[RPBE ΔSCF on r²SCAN+rVV10 geometries] bare RuAl(110), surface Ru atom (bonded to 6 Al and 4 Ru, and to O and N of the adsorbate; 0.1 Å above the adsorbate-free surface's top heavy atom) beside intact adsorbed Co(CO)3(NO), coverage 1.00 per nm² (remark: its lab check passed, but had no case like this; its calibration, in a metal, may not carry over; at best metastable, as a reacted form is lower): core-level Ru 3d5/2 binding energy (from the Fermi level, calibrated to one measured line) = 279.14 eV
[RPBE ΔSCF on r²SCAN+rVV10 geometries] adsorbate-free Ru (0001) facet, surface Ru atom (bonded to 9 Ru, and to F of the adsorbate; level with the adsorbate-free surface's top heavy atom) beside intact adsorbed SiMe3F, areal coverage of 0.99 per square nanometer (remark: its lab check passed, but had no case like this; at best metastable, as a reacted form is lower): core-level Ru 3d5/2 binding energy (from the Fermi level, calibrated to one measured line) = 279.73 eV, core-level Ru 3d5/2 binding-energy shift (relative to the substrate's own line) = -0.27 eV
[RPBE ΔSCF on r²SCAN+rVV10 geometries] pristine TiN(100), Ru atom (in C8H10O2Ru; bonded to 6 C, and to Ti of the surface) of the adsorbed product of the step Ru(dmbd)(CO)3 → Ru(dmbd)(CO)2* + CO* (dmbd = 2,3-dimethylbutadiene), areal coverage of 0.86 per square nanometer (remark: its lab check passed, but had no case like this; its calibration, in a metal, may not carry over; the product may have lower forms; less sure for a transition metal in a compound): core-level Ru 3d5/2 binding energy (from the Fermi level, calibrated to one measured line) = 280.45 eV
[PBEsol ΔSCF on r²SCAN+rVV10 geometries] Si(100)-(2×1):H with H–Si–Si–H dimers, Ru atom (in O3Ru; bonded to 3 O, and to 2 Si of the surface) of reacted RuO4 (split into O2Ru (on Si) and 2 × O (on Si)), areal coverage of 0.85 per square nanometer (remark: its lab check passed, but had no case like this; its calibration, in a metal, may not carry over; other products may be lower; less sure, as electrons probably drifted into a level that the hole pulls down; less sure for a transition metal in a compound): core-level Ru 3d5/2 binding energy (from the vacuum level of the adsorbate-free surface, calibrated to one measured line) = 284.24 eV